First-principles data

Ga2Al3P5 (I-4m2, no. 119), at a pressure of 3 GPa; PBE (remark: without LO-TO splitting); top optical phonon 475 cm-1
SrFe2P2 (I4/mmm); PW91; density of states within about 0.2 eV of the Fermi level 0.474 states/eV per atom
CsLaMoO5 (P4/nmm); PBEsol; volume 18.6 Å³/atom
HfZrO4 (I41/a), +4.5% shear strain between [110] and [001]; LDA; computed smallest direct gap 4.257 eV